HfAl4C4 in #164, for T = 600 K / r²SCAN / median free path of the heat carriers: 10 nm / median group velocity of heat-carrying phonons: 3.4 km/s / median relaxation time of heat-carrying phonons: 3.7 ps
Ba4CaMn2MoO12 in R3m, at 300 K / r2SCAN+U / median free path of the heat carriers: 5.1 nm / median group velocity of heat-carrying phonons: 2.2 km/s / median relaxation time of heat-carrying phonons: 2.4 ps
LuBiO3 in R3c, at 300 K / r²SCAN / median free path of the heat carriers: 33 nm / median group velocity of heat-carrying phonons: 2.0 km/s / median relaxation time of heat-carrying phonons: 16 ps
β-InSe in #194, for T = 600 K / r2SCAN+rVV10 / median free path of the heat carriers: 42 nm / median group velocity of heat-carrying phonons: 1.6 km/s / median relaxation time of heat-carrying phonons: 20 ps
LiVCl4 in #2, for T = 300 K / r2SCAN+U+rVV10 / median free path of the heat carriers: 10 nm / median group velocity of heat-carrying phonons: 2.4 km/s / median relaxation time of heat-carrying phonons: 3.6 ps
GeSbS in #52, for T = 600 K / r2SCAN+rVV10 / median free path of the heat carriers: 31 nm / median group velocity of heat-carrying phonons: 1.5 km/s / median relaxation time of heat-carrying phonons: 17 ps
Ca3Mg2Fe(CO3)6 in P-1, at 600 K / r2SCAN+U / median free path of the heat carriers: 8.3 nm / median group velocity of heat-carrying phonons: 3.5 km/s / median relaxation time of heat-carrying phonons: 1.9 ps
Ca2ZnBiAs in P21/m, at 300 K / r2SCAN+rVV10 / median free path of the heat carriers: 25 nm / median group velocity of heat-carrying phonons: 1.8 km/s / median relaxation time of heat-carrying phonons: 14 ps
SrCo(SeO4)2 in #148, for T = 300 K / r2SCAN+U / median free path of the heat carriers: 4.6 nm / median group velocity of heat-carrying phonons: 2.1 km/s / median relaxation time of heat-carrying phonons: 2.0 ps
MnGaAlO4 in #63, for T = 600 K / r2SCAN+U / median free path of the heat carriers: 16 nm / median group velocity of heat-carrying phonons: 3.6 km/s / median relaxation time of heat-carrying phonons: 3.8 ps
L12 MnPt3 in Pm-3m, at 300 K / r²SCAN / median free path of the heat carriers: 19 nm / median group velocity of heat-carrying phonons: 1.9 km/s / median relaxation time of heat-carrying phonons: 9.3 ps
Rb2LuScS4 in P-3m1, at 300 K / r2SCAN+rVV10 / median free path of the heat carriers: 22 nm / median group velocity of heat-carrying phonons: 2.2 km/s / median relaxation time of heat-carrying phonons: 12 ps